DFT results

Fe2 Mn1 Pt5 (I4/mmm)
functional: DFT-PBEsol
remark: not the ground state
formation energy per atom: -0.18 eV atom⁻¹

Al1 As1 In1 Sb1 (P3m1)
functional: DFT (r2SCAN)
remark: without LO-TO splitting
highest phonon wavenumber at q = 0 (without LO–TO splitting): 345 1/cm